Calculations on the (010) face of orthorhombic ordered Mg$_{0.5}$Zn$_{0.5}$Se (Pmn2$_1$, orthorhombic) (terminated by ZnSe over MgSe, from the bulk band edges) with hybrid DFT (HSE06) yield an ionization potential (IP) of 6.79 eV.

With r2SCAN with HSE06 band edges, we obtain for the V$_{Sc}$ defect in monoclinic ordered Sc$_2$Se$_{0.5}$S$_{2.5}$ (C2/m, monoclinic) (site 4i at 0.49 0 0.73) (remark: further charges may be stable) a number of unpaired electrons per defect of charge +1 of 0.00, a number of unpaired electrons per defect of charge -2 of 1 and a number of unpaired electrons per defect of charge -3 of 0.00.

Calculations on Fe on Mg's site in Bi6MgO8(SO4)2 (C2) (in the growth that favours it most) with r2SCAN with HSE06 band edges yield a formation energy in the +2 charge state with the Fermi level at the valence band maximum of -3.02 eV, a formation energy in the +1 charge state with the Fermi level at the valence band maximum of -2.35 eV, a formation energy in the 0 charge state with the Fermi level at the valence band maximum of 0.08 eV, a formation energy in the -1 charge state with the Fermi level at the valence band maximum of 4.66 eV, a formation energy in the -3 charge state with the Fermi level at the valence band maximum of 13.07 eV and a formation energy in the -4 charge state with the Fermi level at the valence band maximum of 17.94 eV.

With hybrid DFT (HSE06), we obtain for a nearest-neighbor Al$_{Hf}$–Y$_{Hf}$ pair in monoclinic ordered Hf$_{0.5}$Zr$_{0.5}$O$_2$ (Pc, monoclinic) (an ordered alloy) (remark: the host may rearrange around Al_Hf–Y_Hf(0)) a total magnetic moment in charge state 0 of 0 μ_B.

With hybrid DFT (HSE06), we obtain for the W$_{Y}$ defect in YAG (yttrium aluminium garnet) an acceptor level (0/-) above E$_v$ of 5.87 eV and an acceptor level (0/-) below E$_c$ of 0.43 eV.

With r2SCAN with HSE06 band edges, we obtain for the Ni$_{Ba}$ defect in tetragonal barium titanium oxide (P4mm, tetragonal) (remark: further charges may be stable; By its imaginary polar vibration the perfect crystal would distort at 0 K, and these numbers are for the undistorted form) a zero-phonon line for electron capture in charge state +1 of 1.76 eV, a reorganization energy for electron capture by the q = +1 defect of 0.82 eV, a mean phonon energy E$_{ph}$ for capture of an electron by the +1 charge state of 66 meV, a lower bound on the electron–phonon coupling strength (Huang–Rhys S) for electron capture at defect charge +1 of 12.5, a classical energy barrier to non-radiative electron capture by the defect in charge state +1 of 0.27 eV and a vertical emission energy for radiative electron capture by the +1 state of 0.94 eV.

With DFT (r2SCAN), we obtain for orthorhombic Ni$_2$Ca$_3$O$_7$ (Cmc2$_1$, orthorhombic) a NN Ni–O separation of 1.87 angstrom and a NN Ca–O separation of 2.24 angstrom.

Calculations on the random-alloy phase of Pb$_x$La$_{1-x}$Te (x = 0.733) (Fm$\bar{3}$m, cubic) with r2SCAN+rVV10 (remark: The cell didn't keep the structure that is given, since its atoms moved up to 1.1 Å from their sites, so its values are those of a distorted form) yield an average volume per atom of 35.2 Å3/atom.